DFT results

At the r²SCAN+rVV10 level, anatase TiO2 with 1 Mg for Ti and 2 interstitial H in 8 formula units (lowest arrangement found, stress-free, space group P1) (remark: not checked against measurements) shows an effective coordination number of Mg of 6, a largest displacement of Mg from its ideal site of 0.03 Å, a largest displacement of O from its ideal site of 0.57 Å, a mean bond length of H of 0.987 Å, a shortest bond of H of 0.986 Å and an effective coordination number of H of 1. According to r²SCAN+rVV10, Mg-doped monoclinic HfO2 (P21/c) with Mg on 3.12% of cation sites and charge-compensating vacancies on 1.56% of O sites (clamped to the polar phase's (111) plane at 0% biaxial strain, in its own lowest orientation, one quasi-random Hf31MgO63 cell) (remark: the monoclinic phase is strongly distorted) has an effective coordination number of Mg of 5.2, a mean bond length of Mg of 2.096 Å, an effective coordination number of Hf of 6.2, a mean bond length of Hf of 2.111 Å, an effective coordination number of O of 3.2 and a mean bond length of O of 2.114 Å. According to r²SCAN+rVV10, non-polar orthorhombic (Pbcn) HfO2 with Mg on 3.12% of the cation sites and compensating vacancies on 1.56% of the O sites (stress-free, one quasi-random Hf31MgO63 cell) has an effective coordination number of Mg of 4.9, a mean bond length of Mg of 2.034 Å, an effective coordination number of Hf of 5.8, a mean bond length of Hf of 2.077 Å, an effective coordination number of O of 2.9 and a mean bond length of O of 2.077 Å. At the r²SCAN+rVV10 level, charge-compensated Mg-doped tetragonal ZrO2 (P42/nmc) with Mg on 3.12% of cation sites and vacancies on 1.56% of O sites (clamped to the polar phase's (111) plane at -1% biaxial strain, in its own lowest orientation, one quasi-random Zr31MgO63 cell) shows an effective coordination number of Mg of 5.1, a mean bond length of Mg of 2.099 Å, an effective coordination number of Zr of 6.7, a mean bond length of Zr of 2.154 Å, an effective coordination number of O of 3.4 and a mean bond length of O of 2.152 Å.